Calculated properties

Task: estimate the DFT-r2SCAN result for FePdSi [P4/nmm].
Answer: mean Bader basin volume V<sub>Bader</sub> of Fe 10.8 Å3, mean Bader basin volume V<sub>Bader</sub> of Pd 16.3 Å3 and mean Bader basin volume V<sub>Bader</sub> of Si 11.9 Å3

Task: estimate the r2SCAN shifted to the HSE06 gap+SOC result for Cs<sub>2</sub>TlCa<sub>2</sub>F<sub>7</sub> [I4/mmm].
Answer: direct absorption edge (α = 1 μm⁻¹) 6.01 eV, calculated onset energy in excess of the band gap E<sub>g</sub> 0.00 eV, direct absorption edge (α = 10 μm⁻¹) 6.08 eV, α<sub>direct</sub> at λ = 589 nm 0.00 per μm and ideal solar conversion efficiency of a 0.5 micron thick PV cell without phonon-assisted absorption 0.0 %

Task: estimate the DFT-r2SCAN result for TiNiPd<sub>2</sub>Pt<sub>2</sub> [Pmc2<sub>1</sub>].
Answer: titanium 3d occupation number per atom 2.7, occupied Ti 3d band center relative to the Fermi level -3.01 eV, nickel 3d occupation number per atom 8.8, occupied Ni 3d band center relative to the Fermi level -1.84 eV, palladium 4d occupation number per atom 9.3 and occupied Pd 4d band center relative to the Fermi level -3.01 eV

Q: What does DFT-r2SCAN give for BaCa<sub>2</sub>Ag<sub>4</sub> [Immm]?
A: The mean Bader basin volume V<sub>Bader</sub> of Ba is 27.9 Å3, the mean Bader basin volume V<sub>Bader</sub> of Ca is 16.7 Å3 and the mean Bader basin volume V<sub>Bader</sub> of Ag is 33.8 Å3.